Relaxed structures from a DFT study of amorphous Ru35Nb65; melt-quenched

They can include metastable forms, forms that only their symmetry keeps from distorting, and reference structures, such as a clean host or a free molecule. Many lattices were held, and may come from another functional. Learned potentials proposed many of the starting structures, and made any amorphous part.

A cell of the glass (91 Nb and 49 Ru atoms), relaxed in PBEsol with its volume free:
140
Lattice="13.2849 0 0 0 13.2849 0 0 0 13.2849" pbc="T T T"
Ru 3.889 0.273 0.006
Nb 5.012 4.8 0.074
Nb 9.739 10.772 0.089
Nb 2.69 2.876 0.217
Nb 4.968 11.05 0.327
Nb 5.849 8.252 0.409
Ru 1.184 7.25 0.627
Nb 2.164 11.761 0.608
Ru 0.604 0.545 0.659
Ru 11.136 2.062 0.748
Ru 10.049 6.682 0.88
Nb 12.446 11.41 0.861
Nb 6.778 0.2 1.087
Nb 9.59 4.237 1.099
Ru 8.42 8.591 1.061
Nb 6.961 3.335 1.376
Nb 0.036 3.033 1.547
Ru 9.671 12.851 1.493
Nb 11.902 8.439 1.612
Ru 2.017 5.07 1.75
Ru 3.919 7.009 1.678
Ru 1.212 9.68 1.659
Ru 4.757 2.092 1.786
Nb 12.498 5.68 2.02
Nb 7.452 10.919 2.241
Nb 7.067 6.168 2.277
Nb 3.608 9.545 2.315
Nb 2.335 1.383 2.433
Nb 4.562 12.649 2.469
Nb 11.943 0.271 2.627
Nb 4.234 4.468 2.721
Nb 10.527 10.514 2.944
Nb 9.031 1.575 2.984
Nb 1.394 7.451 3.209
Nb 6.168 8.604 3.218
Nb 1.483 12.032 3.283
Ru 10.167 5.801 3.377
Nb 11.551 3.286 3.531
Ru 8.283 3.907 3.54
Nb 9.131 8.271 3.538
Ru 13.07 10.117 3.659
Nb 6.218 1.967 3.899
Nb 1.258 4.322 4.101
Ru 5.17 10.902 4.093
Nb 4.2 7.048 4.295
Nb 12.069 7.881 4.325
Ru 3.616 2.634 4.387
Nb 9.562 12.441 4.448
Nb 0.62 1.368 4.516
Ru 5.69 4.578 4.743
Ru 7.917 10.297 4.726
Nb 3.585 0.121 4.851
Ru 12.366 5.451 4.944
Nb 7.729 6.164 4.855
Nb 2.951 9.851 5.013
Nb 6.686 12.763 4.954
Ru 11.081 1.203 5.172
Nb 12.489 12.065 5.18
Nb 9.913 3.857 5.552
Ru 1.42 6.923 5.639
Nb 10.643 10.014 5.826
Nb 10.182 6.899 5.938
Nb 3.486 4.831 5.953
Ru 7.481 3.467 6.105
Nb 0.573 9.348 6.103
Ru 12.73 3.106 6.186
Nb 5.579 9.388 6.185
Ru 1.705 12.105 6.24
Nb 8.465 1.059 6.325
Ru 2.074 2.519 6.443
Ru 5.824 6.87 6.461
Nb 5.323 2.012 6.598
Ru 4.741 11.947 6.637
Nb 8.273 8.582 6.824
Nb 13.265 0.641 7.129
Nb 8.213 11.439 7.11
Ru 10.74 12.629 7.144
Nb 3.414 7.57 7.227
Nb 1.03 5.005 7.355
Ru 11.893 8.088 7.387
Nb 11.475 5.12 7.573
Nb 8.374 5.577 7.587
Nb 3.234 0.549 7.775
Nb 10.743 2.027 7.777
Nb 5.67 4.727 7.856
Nb 2.793 10.419 7.94
Nb 12.77 11.087 8.153
Nb 6.541 13.215 8.235
Ru 10.26 10.143 8.379
Nb 3.264 3.552 8.517
Nb 0.887 7.824 8.51
Ru 6.037 10.346 8.476
Nb 7.949 2.741 8.66
Ru 9.468 7.52 8.906
Nb 6.434 7.817 8.933
Ru 1.568 12.543 9.129
Nb 1.081 1.998 9.214
Nb 9.369 13.106 9.253
Ru 12.253 3.356 9.416
Ru 3.256 6.051 9.432
Ru 4.411 12.162 9.408
Nb 5.191 1.995 9.535
Ru 9.825 4.397 9.503
Ru 12.195 0.413 9.56
Ru 12.046 6.2 9.779
Nb 8.283 10.473 9.94
Nb 3.356 8.556 10.017
Ru 0.868 10.047 10.022
Ru 7.564 5.828 10.13
Nb 11.659 8.657 10.114
Nb 0.904 4.913 10.231
Nb 5.319 4.724 10.604
Ru 7.431 1.307 10.663
Nb 10.283 1.97 10.775
Nb 11.271 11.212 10.812
Nb 2.991 0.905 11.029
Nb 5.58 9.873 11.044
Ru 2.979 3.517 11.139
Ru 1.199 7.445 11.073
Ru 5.358 7.253 11.308
Nb 3.029 11.253 11.29
Nb 9.87 6.223 11.451
Nb 8.213 8.367 11.525
Nb 0.495 12.618 11.47
Nb 5.9 12.745 11.457
Nb 7.98 3.736 11.649
Ru 8.772 12.636 11.804
Nb 0.113 2.236 11.853
Nb 11.38 4.09 12.017
Nb 3.026 6.089 12.269
Nb 5.501 2.198 12.367
Nb 0.257 9.605 12.417
Nb 11.276 0.042 12.487
Nb 12.393 6.714 12.474
Ru 10.888 8.8 12.528
Ru 0.791 4.716 12.786
Ru 7.308 10.661 12.796
Nb 7.443 6.058 12.897
Nb 3.121 8.915 12.863
Nb 8.683 1.588 13.204

A cell of the glass (91 Nb and 49 Ru atoms), relaxed in PBEsol with its volume free:
140
Lattice="13.2429 0 0 0 13.2429 0 0 0 13.2429" pbc="T T T"
Nb 5.725 7.939 0.343
Nb 12.948 3.323 0.367
Ru 0.83 5.892 0.406
Nb 8.809 0.571 0.489
Ru 11.397 1.272 0.866
Nb 9.396 3.358 0.936
Nb 6.401 11.315 0.867
Ru 5.975 0.719 0.993
Nb 1.283 9.712 0.98
Ru 8.032 8.786 1.113
Nb 8.116 6.206 1.187
Ru 6.69 3.669 1.326
Nb 11.501 5.729 1.31
Nb 11.241 9.175 1.255
Nb 0.618 12.657 1.278
Nb 2.627 3.858 1.395
Ru 3.768 9.084 1.483
Nb 3.655 11.604 1.58
Nb 3.293 0.997 1.679
Nb 10.882 12.071 1.733
Nb 2.493 6.896 2.107
Nb 5.31 5.855 2.22
Nb 0.509 1.805 2.512
Ru 13.094 7.659 2.512
Ru 11.384 3.402 2.624
Ru 8.173 12.485 2.682
Nb 7.702 1.852 2.915
Nb 4.94 2.787 2.901
Ru 10.027 7.487 2.869
Ru 12.773 10.608 2.89
Ru 9.084 4.833 3.03
Nb 5.723 9.79 3.013
Nb 9.066 10.082 2.962
Nb 0.598 4.762 3.121
Nb 10.339 0.974 3.311
Nb 5.592 12.881 3.478
Nb 7.458 7.759 3.747
Nb 1.937 9.613 3.682
Nb 2.105 12.505 3.842
Ru 12.568 13.107 3.807
Ru 3.437 5.168 3.91
Ru 4.125 8.056 4.111
Nb 2.418 2.557 4.156
Nb 6.876 4.424 4.205
Nb 11.413 5.689 4.258
Nb 11.739 8.828 4.465
Nb 1.302 7.052 4.682
Nb 9.628 3.033 4.826
Ru 7.227 10.873 4.771
Nb 10.302 11.497 4.82
Ru 4.122 10.949 4.927
Nb 12.522 2.933 4.955
Ru 6.353 1.681 5.145
Ru 5.951 6.468 5.263
Nb 8.308 0.19 5.454
Nb 8.829 6.038 5.484
Ru 9.285 8.86 5.526
Nb 3.975 0.775 5.574
Nb 0.153 11.163 5.551
Nb 4.572 3.68 5.754
Nb 0.96 0.943 5.911
Nb 11.333 0.44 6.131
Nb 5.779 8.997 6.095
Nb 3.649 6.374 6.182
Nb 1.663 4.2 6.252
Ru 12.934 5.69 6.252
Nb 2.717 9.065 6.439
Ru 0.048 8.489 6.496
Nb 5.728 12.271 6.62
Nb 7.788 3.24 6.693
Ru 10.781 4.222 6.736
Nb 10.973 7.271 7.059
Nb 2.431 12.131 7.061
Nb 11.367 10.327 7.168
Nb 8.074 10.685 7.173
Ru 7.615 7.609 7.325
Ru 2.735 2.104 7.459
Nb 6.381 5.216 7.58
Nb 12.813 2.558 7.839
Nb 9.775 2.038 7.886
Ru 4.434 10.372 7.924
Ru 9.719 12.591 7.853
Ru 13.04 12.666 7.882
Nb 5.515 2.35 8.01
Nb 1.601 6.873 8.012
Ru 3.745 4.553 8.186
Ru 1.15 10.186 8.292
Nb 9.257 5.405 8.377
Nb 4.866 7.188 8.418
Nb 7.366 0.225 8.503
Nb 4.184 0.224 8.787
Nb 12.454 5.395 8.761
Nb 9.469 8.749 8.782
Nb 1.476 3.981 9.33
Nb 12.627 8.644 9.344
Nb 6.473 9.161 9.319
Ru 11.016 11.138 9.512
Nb 11.582 0.709 9.583
Nb 1.502 0.876 9.714
Ru 10.784 3.702 9.673
Nb 3.104 8.678 9.702
Nb 7.886 3.293 9.8
Ru 7.464 6.42 9.82
Ru 5.806 11.736 9.863
Nb 2.898 11.509 10.005
Nb 8.547 10.997 10.131
Ru 3.483 2.543 10.195
Nb 5.496 4.384 10.284
Nb 10.745 6.915 10.335
Ru 8.904 0.873 10.402
Nb 0.023 11.678 10.351
Ru 5.981 1.436 10.536
Nb 3.249 5.79 10.455
Ru 13.072 2.704 10.739
Ru 0.814 6.714 10.736
Ru 5.235 7.442 11.118
Ru 10.716 9.504 11.445
Nb 1.242 9.588 11.419
Nb 8.258 8.092 11.584
Nb 12.251 5.008 11.657
Nb 10.578 2.264 11.828
Nb 9.356 5.046 11.784
Nb 10.636 12.451 11.823
Nb 7.208 12.742 11.81
Ru 6.604 9.973 11.933
Ru 1.895 4.182 12.042
Nb 4.316 13.196 12.105
Ru 12.898 0.44 12.19
Nb 4.059 10.104 12.205
Ru 7.573 2.517 12.341
Nb 6.735 5.275 12.38
Ru 1.936 12.173 12.415
Nb 1.899 1.688 12.543
Nb 2.676 7.523 12.595
Nb 12.681 7.869 12.605
Nb 4.664 2.771 12.733
Ru 4.282 5.45 13.047
Ru 12.524 10.912 12.993
Ru 10.114 7.232 13.122
Nb 9.101 10.714 13.128
